With HSE06 hybrid DFT, we obtain for CoHfNbSi2 (space group C2/m) a cell volume per atom of 14.6 Å^3/atom.

With DFT (PBEsol), we obtain for the (001) surface of Y6Ru5Ag (space group Immm) (7.2 Å film) a surface energy of 1.79 J m-2.

Calculations on Al8TaTi3 (space group Amm2) with r2SCAN meta-GGA yield an a of 7.972 angstrom, a cell length b of 3.905 angstrom and a length of lattice vector c of 12.13 angstrom.

Calculations on a 2D sheet of NiS3SnTi (space group P21/m) (3 layers) with rVV10 yield an energy of cleavage of 0.78 J m-2.

With DFT-LDA, we obtain for a (100)-oriented surface of AuNb4 (space group C2/m) (6.7 Å film) a vacuum work function of 3.91 eV.

Calculations on HfMoRhZr (space group P4mm) with HSE12 yield an electronic DOS in a window of about ±0.4 eV centered on the Fermi energy of 0.557 states/eV per atom.

With optB88-vdW, we obtain for O4RuY (space group P21/c) (remark: doubtful: it includes the strain energy of another functional's geometry) a formation energy from the elements of -2.40 eV per atom.

With r2SCAN+SOC, we obtain for a (311)-oriented surface of Cu3Sn (space group Pm-3m) (10.3 Å film) (remark: doubtful: it includes the strain energy of another functional's geometry) a surface energy of 1.08 J m-2.